Computed values

Compound  Space group  System  Theory  Remark  Result
VNi2  -  (001) film, about 8 Å thick, with Pt for the outermost Ni  r²SCAN  -  density of states N(E) averaged over approximately EF ± 0.2 eV 1.022 states/eV per atom
1T-platinum diselenide  -  nanosheet, 1 layer  PBE+D3(BJ)  -  electron affinity 4.3 eV
L10 MnNi(110)  P4/mmm  6.1 Å film  GGA-PBE  -  average nearest-neighbor distance ⟨dNN⟩ 2.481 angstrom; geometric slab thickness excluding atomic radii 4.170 angstrom; minimum interatomic distance 2.429 angstrom
B1 cadmium oxide(001)  -  7.0 Å film  LDA  doubtful  electron work function 5.2 eV
zinc silicon nitride  P3m1  neutral interstitial Zn (Zn_i), 36-atom cell, from the pure elements  SCAN  doubtful: it includes the strain energy of another functional's geometry  energy of formation 5.1 eV
SnWS3Se  -  nanosheet  HSE  -  calculated VBM–CBM gap 0.0 eV
actinium nitride  P6_3mc  La-on-Ac substitution (La_Ac), 1 in 18  r²SCAN  -  density of states N(E) averaged over approximately EF ± 0.4 eV 0.043 states/eV per atom
stishovite (SiO2)  P42/mnm  (110) surface, 8.9 Å film  GGA-PBEsol  -  average nearest-neighbor distance ⟨dNN⟩ 1.743 angstrom; geometric slab thickness excluding atomic radii 8.295 angstrom; minimum interatomic distance 1.685 angstrom